Computed values

Crystal  Symmetry  System  Functional  Remark  Result
Cu4MnTe4  I-42m  -  hybrid DFT (HSE06)  -  largest spin moment on one atom 4.327 μB
Na2AgI3  C2/m  -  MACE-MPA-0 (machine-learned potential)  -  volume 32.9 Å³/atom
cubic tin(IV) sulfide (SnS2)  Fm-3m, no. 225  -  DFT (r2SCAN)  -  density of states within about 0.4 eV of the Fermi level 0.793 states/eV per atom
tetragonal Al4Pt3IrY2  P-4m2, no. 115  La atom occupying an Y lattice site, 1 in every 8 substituted  r²SCAN+D3(BJ)  -  substitution energy 0.19 eV
monoclinic NiBa2B2O6  C2/m, no. 12  -  DFT (PBEsol)  -  electron effective mass 1.96 m_e
monoclinic GaNa5Ge2  P21/m, no. 11  -  PET-OMat-S (machine-learned potential)  -  formation energy -0.14 eV/atom
monoclinic CuPdBr6  C2/m, no. 12  atomically thin sheet, number of layers: 1  rVV10  -  formation energy -0.40 eV/atom
Nb18AlB35  R3m  -  r²SCAN+D3(BJ)  -  density of states within about 0.4 eV of the Fermi level 0.331 states/eV per atom
rhombohedral PbLiNaGeCl6  R3, no. 146  -  DFT (PBEsol)  -  electron effective mass 1.01 m_e
BaLaAuTe3  Cmcm  neutral Te-on-Au antisite, 36-atom cell, from the pure elements  optB88-vdW  doubtful: it includes the strain energy of another functional's geometry  formation energy 1.33 eV
hexagonal Co3Ti  P63/mmc, no. 194  -  r²SCAN+rVV10  doubtful  density of states within about 0.4 eV of the Fermi level 0.816 states/eV per atom; spin polarisation near the Fermi level -83.06 %; largest spin moment on one atom 1.358 μB
rhombohedral Li2SeI6  R-3, no. 148  atomically thin sheet, number of layers: 2  HSE06+D3  -  ionization potential 6.95 eV
Sc5SbSe5  C2/m  -  TM  -  density of states within about 0.4 eV of the Fermi level 0.378 states/eV per atom
hexagonal TaMo2TiS8  P-6m2, no. 187  neutral Mo vacancy defect, 36-atom supercell, referenced to the pure elements  rVV10  -  formation energy 5.40 eV
orthorhombic Sc2SbSe  Pnma, no. 62  Sn atom occupying a Sb lattice site, 1 in every 8 substituted  DFT (LDA)  -  density of states within about 0.4 eV of the Fermi level 0.503 states/eV per atom
monoclinic BiGa2In6 (010)  C2/m, no. 12  t_film = 7.0 Å  DFT (LDA)  -  theoretical band gap 0.00 eV
monoclinic Ni8ScP2 (001)  C2/m, no. 12  t_film = 13.4 Å  vdW-DF-cx  -  work function 4.55 eV
orthorhombic SnGa3Ni4Sr2  C222, no. 21  Al atom occupying a Ga lattice site (4-fold site), 1 in every 9 substituted  DFT (PBEsol)  -  substitution energy -0.01 eV
Pt3Ni5  C2/m  Pb substituting for Pt (site 2 of 2), 1 in 9  HSE03  doubtful: the run may have ended in a false, metastable or unconverged electronic or spin state  density of states within about 0.4 eV of the Fermi level 0.337 states/eV per atom; spin polarisation near the Fermi level -21.77 %; net spin moment of the cell 15.79 μB; largest spin moment on one atom 1.191 μB
delafossite CoPtO2  -  Ga atom occupying a Pt lattice site, 1 in every 7 substituted  DFT (r2SCAN)  -  substitution energy -1.43 eV
monoclinic VTiO4 (001)  C2/m, no. 12  t_film = 18.5 Å  DFT (r2SCAN)  -  largest spin moment on one atom 0.773 μB
monoclinic gadolinium scandium oxide (GdScO3)  P21/m, no. 11  (010) face, t_film = 7.7 Å  DFT (r2SCAN)  -  largest spin moment on one atom 6.910 μB
orthorhombic CuNiLaCa (110)  Amm2, no. 38  t_film = 7.1 Å  DFT (PBEsol)  -  density of states within about 0.2 eV of the Fermi level 0.690 states/eV per atom
orthorhombic FeNb8 (010)  Fmmm, no. 69  t_film = 9.7 Å  hybrid DFT (HSE06)  -  density of states within about 0.2 eV of the Fermi level 0.737 states/eV per atom